Calculated properties

At the HSE06-D3(BJ)//r²SCAN+rVV10 level, the etch step (*Si)2(*SiH)SiF + HF(g) → (*Si)2SiF2 + *SiH2 (HF breaking the Si-Si dimer bond; doped with P; P in place of a subsurface Si, two bonds from the site) on dimerized Si(100)-(2×1) with one terminal Si-H bond per dimer atom (1.18 nm² cell) (remark: r2SCAN+rVV10 missed its lab check on barriers; a state is metallic, and so sensitive to the k-mesh; for very heavy doping, and the dopant's effect is uncertain by about 0.1 eV; its electronic state is in doubt) shows an activation barrier (from the adsorbed state) of 1.59 eV, a transition-state energy (relative to the separated reactants) of 1.26 eV and a reverse barrier of 2.45 eV. According to rev-vdW-DF2//r²SCAN+rVV10, the reaction OH* + PhCOOH → C7H5O2* + H2O (PhCOOH = benzoic acid) on a-Al2O3 with a surface OH coverage of 7.2 per nm² (1.11 nm² cell) (remark: r2SCAN+rVV10 missed its lab check on barriers; a lower path may exist; an unconfirmed saddle; includes a surface proton's move; one patch of a glass that a learned potential made; the slab has a lower form) has an activation barrier (from the adsorbed state) of 0.45 eV. According to RPBE//r²SCAN+rVV10, the reaction Cl* + H* → HCl(g) (recombinative desorption; both atoms leave one Ge atom) with both atoms from the first of two neighbouring top atoms that aren't dimerised (GeH-Cl and GeH-H) on otherwise H-covered Ge(001)-2×1 under +1.5% in-plane strain (2.64 nm² cell) (remark: r2SCAN+rVV10 missed its lab check on barriers) has an activation barrier of 1.64 eV and a reverse barrier (from the adsorbed products) of 0.71 eV. At the r²SCAN+rVV10 level, the reaction BH3(g) → BH2* + H* (dissociative adsorption) at the two atoms of one dimer (bare Si and bare Si) on clean Si(001)-2×1, with one P atom in the nearest like top site that isn't bonded to the site (2.36 nm² cell) (remark: this method missed its lab check on barriers) shows an activation barrier (from the adsorbed state) of 0.07 eV, a transition-state energy (relative to the separated reactants) of -2.16 eV and a reverse barrier of 0.04 eV. At the HSE06-D3(BJ)//r²SCAN+rVV10 level, the reaction O-ZrCl3* + NH3 → O-ZrCl2(NH2)* + HCl (co-reactant's ligand exchange; following O-H* + ZrCl4 → O-ZrCl3* + HCl; the grafted Zr is bonded to one O and one OH of the surface) on α-cristobalite SiO2(101) surface with a single-silanol density of 4.9 nm⁻² (1.63 nm² cell) (remark: r2SCAN+rVV10 missed its lab check on barriers) shows an activation barrier (from the adsorbed state) of 1.84 eV, a transition-state energy (relative to the separated reactants) of 0.66 eV, a reverse barrier (from the adsorbed products) of 0.01 eV and an overall barrier (largest rise from any state to a later one, desorption included) of 2.13 eV. According to r²SCAN+rVV10, the reaction PhCOOH → C7H5O2* + H* (by O-H scission; PhCOOH = benzoic acid) on bare tungsten(110) (1.13 nm² cell) (remark: this method missed its lab check on barriers) has an activation barrier (from the adsorbed state) of 0.43 eV and a transition-state energy (relative to the separated reactants) of -3.97 eV. At the ωB97M-V//r²SCAN+rVV10 level, the etch step CH3Cl(g) → CH3 (on 1 O) + Cl (on 1 Hf) (CH3Cl breaking its C-Cl bond) on bare a-HfO2 (1.19 nm² cell) (remark: not checked against measurements; one patch of a glass that a learned potential made) shows an activation barrier (from the adsorbed state) of 1.52 eV, a transition-state energy (relative to the separated reactants) of 0.45 eV and a reverse barrier of 2.31 eV. At the ωB97M-V//r²SCAN+rVV10 level, the reaction CBr4(g) → CBr3* + Br* (dissociative adsorption; CBr3 goes to the In atom and Br to the P atom) at the two atoms of one dimer (bare In and bare P) on clean InP(001)-2×4 with mixed dimers (2.77 nm² cell) (remark: r2SCAN+rVV10 missed its lab check on barriers) shows an activation barrier (from the adsorbed state) of 0.99 eV, a transition-state energy (relative to the separated reactants) of 0.48 eV and a reverse barrier of 1.91 eV. According to optB88-vdW//r²SCAN+rVV10, the reaction Ru(chd)(CO)3 → Ru(CO)3* + chd* (Ru(chd)(CO)3 = tricarbonyl(1,3-cyclohexadiene)ruthenium) on bare copper(111) (0.88 nm² cell) (remark: r2SCAN+rVV10 missed its lab check on barriers; a lower path may exist; a lower, reacted state exists; crowded by its periodic images) has an activation barrier (from the adsorbed state) of 0.05 eV. According to r²SCAN+rVV10, the ligand transfer O* + SOCl2 → O-SOCl* + Cl*, which hands Cl to a top Y atom (originally bonded to 5 O) on adsorbate-free Y2O3(111) (bixbyite) (1.94 nm² cell) (remark: not checked against measurements; a lower path may exist) has an activation barrier (from the adsorbed state) of 0.52 eV, a transition-state energy (relative to the separated reactants) of -0.83 eV and a reverse barrier of 1.18 eV. According to r²SCAN+rVV10, the reaction SiCl4(g) → SiCl3* + Cl* (dissociative adsorption) at the two atoms of one dimer (bare Ge and bare Ge) on 2×1-reconstructed Si(001), otherwise H-terminated (2.36 nm² cell) (remark: this method missed its lab check on barriers) has an activation barrier (from the adsorbed state) of 0.53 eV, a transition-state energy (relative to the separated reactants) of 0.11 eV, a reverse barrier of 1.94 eV and an overall barrier (largest rise from any state to a later one) of 0.53 eV. According to r²SCAN+rVV10, the reaction N-SiH3* + NH2 → N-SiH2* + NH3 (hydrogen abstraction by a radical; following N-H* + SiH3(NiPr2) → N-SiH3* + HNiPr2; the grafted Si is bonded to one NH of the surface) on β-Si3N4(0001) with respective NH2 and NH surface densities of 6.0 and 6.0 nm⁻² (1.50 nm² cell) (remark: not checked against measurements) has an activation barrier (from the adsorbed state) of 0.01 eV, a transition-state energy (relative to the separated reactants) of -0.15 eV, a reverse barrier (from the adsorbed products) of 0.94 eV and an overall barrier (largest rise from any state to a later one, desorption included) of 0.22 eV. According to r²SCAN+rVV10, the reaction SiH3* + H* → SiH2* + H2(g) (elimination from an adsorbed fragment; the group's H leaves with the other site's H) at two neighbouring top atoms (C-SiH3 and C-H) on 4H-SiC(000-1) slab with the remaining surface sites capped by H atoms (0.98 nm² cell) (remark: not checked against measurements) has an activation barrier of 3.74 eV and a reverse barrier (from the adsorbed products) of 1.79 eV. According to r²SCAN+rVV10, the reaction hexyne → C6H9* + H* (by C-H scission; hexyne = 3-hexyne) on bare Mo(110) (1.12 nm² cell) (remark: this method missed its lab check on barriers) has an activation barrier (from the adsorbed state) of 0.53 eV and a transition-state energy (relative to the separated reactants) of -3.98 eV. At the RPBE//r²SCAN+rVV10 level, the ligand transfer O* + SF4 → O-SF3* + F*, which hands F to a top Co atom (originally bonded to 5 O) on bare (100) facet of CoO (1.42 nm² cell) (remark: not checked against measurements; a higher saddle may lie on the way; a surface atom is also pulled from its site) shows an activation barrier (from the adsorbed state) of 1.10 eV. According to RPBE//r²SCAN+rVV10, the reaction O-H* + In(NMe2)3 → O-In(NMe2)2* + HNMe2 (first ligand exchange) on hydroxylated wurtzite ZnO(0001), with 5.6 bridging OH per nm² (1.08 nm² cell) (remark: r2SCAN+rVV10 missed its lab check on barriers; the polar slab has an unscreened field) has an activation barrier (from the adsorbed state) of -0.25 eV, a transition-state energy (relative to the separated reactants) of -0.64 eV, a reverse barrier (from the adsorbed products) of 0.48 eV and an overall barrier (largest rise from any state to a later one, desorption included) of 0.00 eV.